Q: What does PBE give for Hf8C5N (C222)?
A: The atomic volume is 14.1 Å³ per atom.

Q: What does PBEsol give for the (11-20) facet of InGaP2 (indium gallium phosphide) (P3m1) (8.1 Å film)?
A: The conduction band minimum below the vacuum level is 3.83 eV.

Q: What does WC give for the Sc(Zr) defect in ZrO2 (zirconium oxide) (P4_2/nmc) (1 in 8) (remark: doubtful: it includes the strain energy of another functional's geometry)?
A: The substitutional energy is 2.67 eV.

Q: What does PBE give for NbHfCN (R3m)?
A: The mean density of states in a window of roughly ±0.4 eV centred on EF is 0.318 states/eV per atom.

Q: What does r2SCAN give for Al substituting for Mg (next to 1 S and 3 Te) in Mg3S2Te (P3m1) (1 in 12) (remark: doubtful)?
A: The total spin magnetic moment of the cell is 0.222 Bohr magnetons and the largest on-site spin moment is 0.025 Bohr magnetons.

Q: What does PBEsol give for the W(Mo) defect in MoHfSi2C4 (P3m1) (1 in 4)?
A: The mean density of states in a window of roughly ±0.4 eV centred on EF is 0.268 states/eV per atom.

Q: What does r2SCAN give for the Cd(Bi) defect (6-fold site) in LaBi2FeO6 (lanthanum bismuth iron oxide) (R3) (1 in 6) (remark: doubtful: the result may owe much to the strain of another method's geometry)?
A: The total spin magnetic moment of the cell is 12 Bohr magnetons.

Q: What does HSE06@PBE give for a 2D sheet of Mo3SSe5 (Cm) (1 layer)?
A: The calculated minimum direct energy gap is 2.127 eV.

Task: estimate the r2SCAN result for the In(Cd) defect (site 4 of 4) in Cd2HgTe3 (cadmium mercury telluride) (Pm) (1 in 8).
Answer: lattice constant a 8.063 angstrom, lattice parameter b 4.682 angstrom, lattice parameter c 11.41 angstrom, average distance from the dopant site to its 4 nearest neighbors 2.871 angstrom and change in cell volume per atom 1.511 %

Task: estimate the revTPSS result for the (100) facet of YSc2InN4 (yttrium scandium indium nitride) (I-4m2) (6.9 Å film).
Answer: calculated minimum direct energy gap 0.988 eV

Q: What does PBE give for CuCrHfSe4 (copper chromium hafnium selenide) (P2/m)?
A: The largest on-site spin moment is 3.249 Bohr magnetons.

Task: estimate the r2SCAN result for intermetallic CuNiSn8 (C222).
Answer: mean density of states in a window of roughly ±0.4 eV centred on EF 0.395 states/eV per atom

Task: estimate the PBE result for the N(i)⁰ defect in wurtzite GaN (P6_3mc) (36-atom cell, N-rich) (remark: doubtful: it includes the strain energy of another functional's geometry).
Answer: E_f 5.80 eV

Q: What does LDA give for a wurtzite AlN(11-20) slab (9.4 Å film)?
A: The ionization energy is 6.13 eV.
As measured, AlN (P63mc) has an ionisation energy of 9.5 eV (air-exposed epitaxial film, unchanged after sputter and anneal, synchrotron ARUPS).

Q: What does PBEsol give for Ag4KCsCl4IBr (Pm)?
A: The electron effective mass m* is 0.45 m_0.

Q: What does PBE give for Ga3AlN4 (gallium aluminum nitride) (Pm)?
A: The lattice constant a is 5.194 angstrom, the lattice parameter b is 3.195 angstrom, the lattice parameter c is 5.532 angstrom, the mass density is 5.285 g/cc, the average nearest-neighbor distance is 1.935 angstrom and the angle between the a and c axes of the conventional cell is 90.04 °.